Within DFT-r2SCAN, a silicon substitutional on nitrogen (SiN) (next to 3 Al and 3 Y) in rhombohedral Y2ScAlN4 (R-3m, no. 166) (1/16 substitution) is found to have a calculated maximum gap around the Fermi energy of 0.573 eV and a calculated E_gap (HOMO-LUMO) of 0.000 eV.

The (11-20) surface of Al2O3 (R3m) (7.5 Å film) was studied in DFT-HSE06, where its calculated minimum direct band gap equals 5.085 eV. Measurements on bulk Al2O3 (α, R-3c) find a band gap of 8.8 eV (300 K).

Within revPBE, the (001) facet of orthorhombic PtS2 (Pnnm, no. 58) (7.4 Å thick) is found to have a specific surface energy of -0.15 J/m^2.

The (11-20) facet of trigonal CdZnO2 (P3m1, no. 156) (6.9 Å thick) was studied in WC, where its valence band maximum below the vacuum level equals 5.87 eV.

Within PET-OMat-S (machine-learned potential), rhombohedral Sn3PtSe8 (R-3m, no. 166) is found to have an atomic volume of 27.2 Å³/atom.

Within DFT-r2SCAN, monoclinic InGaS3 (Cc, no. 9) is found to have an electron effective mass m* of 0.26 m_0.

monoclinic ZrGe2Si3N8 (C2/m, no. 12) was studied in rSCAN (remark: doubtful: it includes the strain energy of another functional's geometry), where its ΔEf equals -0.68 eV atom⁻¹.

Within DFT-PBEsol, the (11-20) surface of WC-type TaC (P-6m2) (10.6 Å film) is found to have a calculated E_gap of 0.00 eV.

orthorhombic PdNiGe2 (Pmm2, no. 25) was studied in DFT-PBE, where its S-wave velocity of the polycrystalline material equals 2.050 km/s and its elastic Debye temperature θD equals 279.8 K.

A nitrogen substitutional on carbon (NC) (next to 6 Nb) in trigonal TiNb3Al2C2 (P3m1, no. 156) (1/8 substitution) was studied in DFT (LDA) (remark: doubtful), where its substitution energy E_sub equals -1.56 eV.

Within DFT-PBE, a vanadium substitutional on zinc in tetragonal MgHgZn2Te4 (P-4m2, no. 115) (1/8 substitution) is found to have a unit cell dimension a of 4.520 Å, a length of lattice vector c of 12.79 Å, an average distance from the dopant site to its 4 nearest neighbors of 2.704 Å and a lattice volume change on a per-atom basis of 0.498 %.

half-Heusler LiZnAs was studied in DFT-r2SCAN, where its calculated E_gap equals 1.28 eV. Experimentally, it has a band gap of 1.5 eV (direct).

The (001) facet of orthorhombic BaSnGe2 (Cmcm, no. 63) (7.8 Å thick) was studied in DFT-r2SCAN, where its WF equals 3.99 eV.

Within DFT-PBEsol, the (10-11) facet of rhombohedral Ir4Cd (R-3m, no. 166) (4.7 Å thick) is found to have a calculated E_gap of 0.00 eV.

Within DFT-PBEsol, a neutral Te-on-Pt antisite (next to 3 Pt and 3 Te) in Pt2Te3 (C2/m) (30-atom cell) is found to have a near-Fermi-level density of states (DOS, window half-width ≈ 0.4 eV) of 0.394 states/eV per atom.

Within DFT-PBE, vacancy-ordered double perovskite Cs2MoCl6 is found to have a maximum spin magnetic moment on a single atom of 1.337 μB.

trigonal Ba3SrNb2O9 (P-3m1, no. 164) was studied in DFT-PBEsol, where its unit cell dimension a equals 5.914 Å and its length of lattice vector c equals 7.658 Å.

Within DFT (LDA), a neutral antimony monovacancy (VSb) in monoclinic BiSbN2F2 (C2/c, no. 15) (24-site supercell) is found to have a calculated maximum gap around the Fermi energy of 1.788 eV and a calculated E_gap (HOMO-LUMO) of 0.000 eV.

Within DFT-PBEsol, an indium substitutional on zinc (InZn) (site 3 of 3) in monoclinic CdZn3Se2Te2 (Pm, no. 6) (1/12 substitution) is found to have a unit cell dimension a of 7.378 Å, a unit cell dimension b of 4.264 Å, a length of lattice vector c of 7.354 Å, an average distance from the dopant site to its 4 nearest neighbors of 2.810 Å and a lattice volume change on a per-atom basis of 2.343 %.

Within DFT-PBEsol, monoclinic RuCoGeSi (P2_1, no. 4) is found to have a unit cell dimension a of 4.628 Å, a unit cell dimension b of 4.612 Å, a length of lattice vector c of 4.690 Å, a density of 8.649 g/cc, a mean NN distance of 2.357 Å and a β angle of the conventional unit cell of 90.37 °.

HfTiV2O8 (P1) was studied in DFT-HSE06, where its total magnetic moment per atom equals 0.17 Bohr magnetons per atom.

Within rVV10, orthorhombic WMoSe4 (Pmma, no. 51) is found to have a unit cell dimension a of 13.17 Å, a unit cell dimension b of 3.362 Å, a length of lattice vector c of 5.823 Å, a density of 7.673 g/cc, a mean NN distance of 2.575 Å and an average layer spacing d_avg of 6.585 Å.

A neutral carbon monovacancy (VC) in tetragonal GeSiC2 (P-4m2, no. 115) (32-site supercell) was studied in DFT-HSE06 (remark: doubtful: the moment doesn't fit the electron count, so bands are partly filled on this k-mesh), where its calculated maximum gap around the Fermi energy equals 1.326 eV, its calculated E_gap (HOMO-LUMO) equals 0.000 eV, its total spin magnetic moment of the cell equals 1.246 μB and its maximum spin magnetic moment on a single atom equals 0.114 μB.

A silicon substitutional on arsenic (SiAs) in zincblende GaAs (F-43m, no. 216) (25% Si doping) was studied in DFT-r2SCAN (remark: doubtful), where its lattice volume change on a per-atom basis equals -0.765 %.

A (11-20) surface slab of GaAlN2 (~8 Å thick, outermost Al replaced by In) was studied in HSE06@PBE, where its valence band maximum below the vacuum level equals 6.29 eV.

A phosphorus substitutional on oxygen (PO) (site 4 of 4) in orthorhombic MgTa2O6 (Pmn2_1, no. 31) (1/24 substitution) was studied in WC (remark: doubtful: it includes the strain energy of another functional's geometry), where its substitution energy E_sub equals 7.08 eV.

B1 AgCl was studied in r2SCAN+rVV10 (remark: doubtful: it includes the strain energy of another functional's geometry), where its ΔEf equals -0.65 eV atom⁻¹. Measurements on AgCl (Fm-3m) find a formation enthalpy of -126.9 kJ/mol, or -0.65764 eV/atom (298 K).

Within DFT-PBEsol, a neutral Al vacancy (site 2 of 3) in In3Al3As2Sb4 (P3m1) (48-atom cell, from the pure elements) is found to have a formation energy of 2.48 eV.

Neutral niobium on the tungsten site (NbW) in trigonal NbWSSe3 (P3m1, no. 156) (24-atom supercell, referenced to the pure elements) was studied in rev-vdW-DF2, where its formation energy equals -0.89 eV.

cubic SrCaTi2O6 (Fm-3m, no. 225) was studied in PET-OMat-S+D3(BJ) (machine-learned potential) (remark: doubtful: the cell and its end members may not have kept one structure), where its formation energy referenced to the Pm-3m phases of SrTiO3 and CaTiO3 equals 2.387 meV per atom.

The (001) surface of RuNiSi2 (P21) (4.6 Å film) was studied in DFT-PBEsol, where its mean NN distance equals 2.352 Å, its slab thickness between the outermost nuclei equals 2.954 Å and its smallest interatomic separation equals 2.315 Å.

Within PET-MAD-S 1.6 (machine-learned potential), hexagonal Hf3Sb2S3 (P-62m, no. 189) is found to have an atomic volume of 23.3 Å³/atom.